Simulation summary

GGA-PBEsol gives ThAlGa3CaN6 (space group P1) an ε_inf of 6.31, a frequency of the lowest-lying optic mode at the zone centre of 101 cm^-1, an ω_max(Γ) with LO–TO splitting of 778 cm^-1 and a mean wavenumber of the polar vibrational modes of 178 cm^-1. HSEsol predicts that ZnCdS4 (space group P21/c) has an ε_inf of 6.83, a frequency of the lowest-lying optic mode at the zone centre of 59 cm^-1 and an ω_max(Γ) with LO–TO splitting of 528 cm^-1. r²SCAN predicts that WAl6O12 (space group R-3) has an ε_inf of 3.93, a frequency of the lowest-lying optic mode at the zone centre of 192 cm^-1 and an ω_max(Γ) with LO–TO splitting of 900 cm^-1. PBEsol, on the structure from r2SCAN predicts that TaSm6O12 (space group R-3) has an ε_inf of 8.46. r²SCAN predicts that Pb25Mg7Se8S24 (space group R3m) has an ε_inf of 11.54. HSE predicts that Ti4Bi2Pb2O13 (space group Imm2) has an ε_inf of 6.30, a frequency of the lowest-lying optic mode at the zone centre of -31 cm^-1 and an ω_max(Γ) with LO–TO splitting of 857 cm^-1. r²SCAN predicts that BiNa3Sb2Se6 (space group P-1) has an ε_inf of 8.80, a frequency of the lowest-lying optic mode at the zone centre of 50 cm^-1, an ω_max(Γ) with LO–TO splitting of 212 cm^-1 and a mean wavenumber of the polar vibrational modes of 76 cm^-1. PBEsol, on the structure from r2SCAN+rVV10 gives LaO3 (space group Cmcm) an ε_inf of 8.75. r2SCANh gives Cs2RbHf3Ge3SbO16 (space group Cc) an ε_inf of 2.48, a frequency of the lowest-lying optic mode at the zone centre of 27 cm^-1 and an ω_max(Γ) with LO–TO splitting of 884 cm^-1. Experiment gives SiC (3C, F-43m) an electronic permittivity of 6.5. r²SCAN gives 8H-carborundum an ε_inf of 6.59, a frequency of the lowest-lying optic mode at the zone centre of 115 cm^-1, an ω_max(Γ) with LO–TO splitting of 978 cm^-1 and a mean wavenumber of the polar vibrational modes of 797 cm^-1. r²SCAN gives Al2ScN3 (space group Cmc21) an ε_inf of 5.02, a frequency of the lowest-lying optic mode at the zone centre of 217 cm^-1, an ω_max(Γ) with LO–TO splitting of 867 cm^-1 and a mean wavenumber of the polar vibrational modes of 429 cm^-1. r²SCAN gives TaTiBaRbO6 (space group P63/mmc) an ε_inf of 4.91, a frequency of the lowest-lying optic mode at the zone centre of -130 cm^-1 and an ω_max(Γ) with LO–TO splitting of 842 cm^-1. PBE0 predicts that ZrLaSbO6 (space group P312) has an ε_inf of 3.64, a frequency of the lowest-lying optic mode at the zone centre of 103 cm^-1 and an ω_max(Γ) with LO–TO splitting of 707 cm^-1. r²SCAN gives BeMgGeSiN4 (space group Pc) an ε_inf of 4.51, a frequency of the lowest-lying optic mode at the zone centre of 196 cm^-1 and an ω_max(Γ) with LO–TO splitting of 989 cm^-1. r²SCAN gives LuB3O6 (space group Cc) an ε_inf of 2.91, a frequency of the lowest-lying optic mode at the zone centre of 66 cm^-1 and an ω_max(Γ) with LO–TO splitting of 1568 cm^-1. r2SCAN0 predicts that ReRb3O5 (space group P-1) has an ε_inf of 2.51, a frequency of the lowest-lying optic mode at the zone centre of 19 cm^-1 and an ω_max(Γ) with LO–TO splitting of 932 cm^-1.